DFT results

## AlCoFe2 (110) in #216, 8.0 Å thick layer
HISS results
remark: doubtful: the cells may be in different spin or electronic states, so their differences needn't come from the stated change
electronic DOS in a window of about ±0.2 eV centered on the Fermi energy: 0.209 states/eV per atom
spin polarisation of the electronic states near the Fermi level: 18.41 %
largest on-site spin moment: 3.160 μ_B

## PdSrSb (100) in #109, 6.7 Å thick layer
HSE results
remark: doubtful
electronic DOS in a window of about ±0.2 eV centered on the Fermi energy: 0.539 states/eV per atom

## Sn4Au5Cu, (110)-oriented slab, roughly 12 angstroms thick
HSE results
remark: doubtful
electronic DOS in a window of about ±0.2 eV centered on the Fermi energy: 0.303 states/eV per atom

## Al2AuSc3 in #123
HLE17 results
electronic DOS in a window of about ±0.2 eV centered on the Fermi energy: 0.913 states/eV per atom

## MoSi2-type Au2Al in I4/mmm
vdW-DF-cx results
electronic DOS in a window of about ±0.2 eV centered on the Fermi energy: 0.233 states/eV per atom
average v_F: 11.87 10⁵ m/s

## Zn2AuTi (110) in #216, 11.0 Å thick layer
r²SCAN results
electronic DOS in a window of about ±0.2 eV centered on the Fermi energy: 0.425 states/eV per atom

## Ti2Sc2Ge2N (100) in #139, 6.0 Å thick layer
GGA-PBEsol results
electronic DOS in a window of about ±0.2 eV centered on the Fermi energy: 1.020 states/eV per atom

## AgCu2Al2 in P4/mbm, (100) surface, 10.7 Å film
DFT-LDA results
electronic DOS in a window of about ±0.2 eV centered on the Fermi energy: 0.239 states/eV per atom

## Nb4Ru5Zn in P4/mmm, (110) surface, 4.4 Å film
r²SCAN results
remark: doubtful
electronic DOS in a window of about ±0.2 eV centered on the Fermi energy: 0.789 states/eV per atom

## Cu6Pt2Mn (100) in #12, 10.5 Å thick layer
r²SCAN+rVV10 results
remark: not the ground state
electronic DOS in a window of about ±0.2 eV centered on the Fermi energy: 0.386 states/eV per atom
spin polarisation of the electronic states near the Fermi level: -6.86 %
largest on-site spin moment: 3.981 μ_B

## CoPt3 in P4/mmm, (110) surface, 7.7 Å film
r²SCAN results
remark: doubtful
electronic DOS in a window of about ±0.2 eV centered on the Fermi energy: 0.909 states/eV per atom

## Sc2ZrN3, (001) film, about 10 Å thick ({110} on the underlying cubic axes), with Al for the outermost Sc
GGA-PBEsol results
electronic DOS in a window of about ±0.2 eV centered on the Fermi energy: 0.331 states/eV per atom